DFT results

formula  space group  case  method  result
GaV₃O₆  Ia3̄  -  r2SCAN+U  bulk modulus 214 GPa
Cu₅NiAl₆Se₁₂  Pmm2  -  r²SCAN  volume 21 Å3/atom
LaAlGeS5  P21/c  -  r2SCAN+rVV10  calculated bandgap energy 2.4 eV
ordered Ge₀.₇₅Si₀.₂₅  P4̄m2  -  r²SCAN  volume 22 Å3/atom
CuCoO(AsO₄)  P1̄  -  r2SCAN+U+rVV10  volume 11 Å3/atom
Lu₂MgTaO₅N  P2₁  -  r2SCANh  calculated minimum direct energy gap 3.66 eV; calculated band gap including spin-orbit coupling 3.54 eV; theoretical density 9.65 g/cm3; E_hull (compound itself excluded from the hull) 82 meV/atom
SrSn₂Bi₂As₂  R3̄m  start: HSE06  G0W0 from HSE06 with spin-orbit coupling  G₀W₀ margin of the topological class 0.06 eV; signed inversion gap at the G0W0 level (negative when bands are inverted) -0.59 eV; lasting inversion energy E_inv at the G_0W_0 level -0.06 eV
Ca2Ag2SiO5  P-1  -  r²SCAN  formation energy per atom -2.3 eV per atom